Formula & Space group & Functional & Remark & Result & experiment \\
\hline
AuGeBi & P3m1 & PBEsol & - & ΔEf 0.04 eV per atom & - \\
Hf₆CNO & P312 & r2SCAN & - & a-axis length 5.608 Å; unit-cell parameter c 5.136 Å; mass per unit volume 13.21 g/cc; mean NN distance 2.250 Å; minimum first-shell coordination distance d_min of O 2.291 Å; largest O–ligand distance in the first coordination shell 2.291 Å & - \\
Mg₂Cd₃S₄Se & R3m & PBEsol & - & mh* (harmonic average over directions) 0.421 m_e; Voigt–Reuss–Hill shear modulus 17.02 GPa; Hill-averaged Young's modulus 46.44 GPa; elastic tensor component C11 86.33 GPa; elastic tensor component C12 45.95 GPa & - \\
HfIrAg₂ & P4/mmm & PBEsol & - & wavenumber of the lowest-lying optical phonon at the Brillouin zone centre (negative if imaginary) 87.15 cm⁻¹ & - \\
TaGaP & P4/nmm & r2SCAN+SOC & - & mean density of states in a window of roughly ±0.2 eV centred on EF 0.344 states/eV per atom & - \\
ordered In₁.₅Al₀.₅O₃ & R-3 & PBEsol & - & computed E_gap 1.71 eV & - \\
K₃AuC₄N₄ & R3c & PET-OMat-S (machine-learned potential) & without LO-TO splitting & highest optical phonon frequency at Γ 2115 cm⁻¹ & - \\
SiO2 & Pnma & PBEsol & - & wavenumber of the lowest-lying optical phonon at the Brillouin zone centre (negative if imaginary) 95.83 cm⁻¹; relative permittivity εr (electronic contribution, averaged over directions) 3.291; polarization-averaged long-wavelength refractive index 1.814 & SiO2 (quartz, P3121): refractive index = 1.5 (rounded); SiO2 (α-quartz, P3121): electronic permittivity = 2.4 \\